DFT results

Q: What does one-shot HSE06 on r²SCAN+rVV10 orbitals and geometries give for a freestanding Hf0.5Zr0.5O2 membrane with (101) faces and 6 cation layers, derived from the tetragonal P42/nmc polymorph (indexed on a 3.6 × 3.6 × 5.2 Å cell, Hf and Zr in alternate planes, bare, doped with 2 Nd for Hf and 1 O vacancy per 45 Å² cell, dopants in the middle layers) (remark: not checked against measurements; includes the doped film's leaving its phase)?
A: The solution energy of Nd taking up hexagonal Nd2O3 and giving off monoclinic HfO2 is -0.723 eV per Nd.